{"compound": "o-hafnia", "space_group": "Pca2₁", "system": "F_{O}–v_{O}, in its lowest form at each charge", "method": "DFT-HSE06", "remark": "not checked against measurements", "lowest of the three principal elastic dipole components, charge -1, Fermi level pinned to the VBM (positive = lattice dilation) [eV]": -3.6, "P_2 (principal elastic dipole components ordered P_1 ≤ P_2 ≤ P_3, positive = expansive), q = -1, E_F = E_VBM [eV]": 3.1, "highest elastic dipole principal value for the defect with charge -1, Fermi level at the top of the valence band (expansion positive) [eV]": 5.5}
{"compound": "layered hexagonal phase of AlN with a gadolinium cation fraction of 33.3%, constrained to stay flat", "system": "stress-free, one quasi-random Al32Gd16N48 cell", "method": "DFT-PBEsol", "remark": "the same calculation in HSE06 missed its lab check; 4f levels left out", "theoretical electronic band gap (counting any defect levels) [eV]": 1.23}
{"compound": "the reaction cyclo[C(CH3)CH2CH2CHCH]* → MeCpH* + H* on Al/Sc-terminated Al3Sc(111)", "system": "MeCpH: 1-methylcyclopentadiene", "method": "optB88-vdW//rev-vdW-DF2", "remark": "the same calculation in rev-vdW-DF2 missed its lab check", "activation energy (E_a) relative to the adsorbed reactant state [eV]": 0.73}
{"compound": "dicopper oxide", "space_group": "Pn-3m", "system": "copper-site erbium", "method": "DFT-HSE06", "remark": "spin-orbit coupling matters here, and is left out; a less sure level; may be too deep; 4f levels left out", "E(+1/0) - E_VBM [eV]": 1.55, "E_CBM - E(+1/0) [eV]": 0.48}